Calculated properties

Task: estimate the MACE-MPA-0 (machine-learned potential) result for VPdGa (space group P-62m).
Answer: E_form -0.3 eV per atom

Q: What does LDA give for Zr₂TiTe₆ (space group R-3) (remark: doubtful: it includes the strain energy of another functional's geometry)?
A: The E_form is -0.8 eV per atom.

Task: estimate the r2SCAN result for Ca₂MgTe₃ (space group Cmcm).
Answer: E_form -1.5 eV per atom

Q: What does LDA give for BaCuGe (space group P63/mmc)?
A: The E_form is -0.4 eV per atom.

Task: estimate the HSE06 result for BeHg3Te3S (space group R3m).
Answer: E_form -0.3 eV per atom

Q: What does PBEsol give for ZrPtNiGa (space group P-6m2)?
A: The E_form is -0.8 eV per atom.

Task: estimate the SOGGA result for TiRhCu4 (space group F-43m).
Answer: E_form -0.2 eV per atom

Task: estimate the r²SCAN+rVV10 result for CaCu₂AgZn₂ (space group P-3m1).
Answer: E_form -0.1 eV per atom

Task: estimate the WC result for BaMoF₆ (space group R-3m).
Answer: E_form -3.1 eV per atom

Q: What does SevenNet-0 (machine-learned potential) give for ZnP2 (space group Pna21)?
A: The E_form is -0.3 eV per atom.
In experiments on ZnP2 (phase not stated), the formation enthalpy is -24.3 kcal/mol (298 K).

Task: estimate the SevenNet-l3i5 (machine-learned potential) result for Pb₃Ge₅ (space group Pmm2).
Answer: E_form 0.2 eV per atom

Task: estimate the PET-MAD-S 1.6 (machine-learned potential) result for K₂CuI (space group Cmcm).
Answer: E_form -0.7 eV per atom

Task: estimate the r²SCAN+D3(BJ) result for Hg2Te2Se3S (space group Cm).
Answer: E_form -0.1 eV per atom

Q: What does vdW-DF-cx give for Au₃Li (space group P4/mmm)?
A: The E_form is -0.2 eV per atom.

Task: estimate the LDA result for ScBi3Se6 (space group R3m) (remark: doubtful: it includes the strain energy of another functional's geometry).
Answer: E_form -0.7 eV per atom

Task: estimate the r2SCAN result for CdCu2GeTeSe3 (space group Cm).
Answer: E_form -0.4 eV per atom

Task: estimate the r2SCAN result for L10 NbIr.
Answer: E_form -0.6 eV per atom

Task: estimate the SCAN result for VW₂B₂ (space group P4/mbm).
Answer: E_form -0.5 eV per atom

Task: estimate the PBEsol result for In3AlSb4 (space group R3m).
Answer: E_form -0.1 eV per atom

Task: estimate the PBEsol result for TiAgAl₂ (space group P-6m2).
Answer: E_form -0.2 eV per atom

Q: What does LDA give for Ti4CAs2N (space group P-3m1) (remark: doubtful: it includes the strain energy of another functional's geometry)?
A: The E_form is -1.3 eV per atom.

Q: What does WC give for Hf₂RhAu (space group P4/mmm) (remark: doubtful: it includes the strain energy of another functional's geometry)?
A: The E_form is -0.7 eV per atom.

Q: What does HSE06 give for Sc5Pd (space group C2/m)?
A: The E_form is -0.3 eV per atom.

Q: What does r2SCAN give for Pt₂Pd₃ (space group I4/mmm)?
A: The E_form is 0.0 eV per atom.

Task: estimate the SOGGA result for Rb₂SCl₄IBr (space group I4mm) (remark: doubtful: it includes the strain energy of another functional's geometry).
Answer: E_form -1.0 eV per atom

Q: What does r²SCAN+D3(BJ) give for RbCsZn₂AsP (space group C2/m) (remark: doubtful: it includes the strain energy of another functional's geometry)?
A: The E_form is -0.5 eV per atom.

Q: What does HSE06 give for Sr₂GeO₄ (space group P2₁/m) (remark: doubtful: it includes the strain energy of another functional's geometry)?
A: The E_form is -2.6 eV per atom.

Q: What does r2SCAN give for PbWF6 (space group P312)?
A: The E_form is -2.4 eV per atom.

Q: What does HSE06 give for PbCdSn2Te3Se (space group Pmmm)?
A: The E_form is -0.4 eV per atom.

Task: estimate the HSE06 result for Ba2Zn3CdO6 (space group C2).
Answer: E_form -1.8 eV per atom

Task: estimate the rMS-RPBEl result for La2InAl (space group Fm-3m).
Answer: E_form -0.5 eV per atom

Task: estimate the PBEsol result for Cs₂Li₄PSb (space group Pmm2).
Answer: E_form -0.6 eV per atom